compound; space group; theory; magnetic moment [μB/atom]
Cu3ScO6; Cmmm; r2SCAN+U; 0.0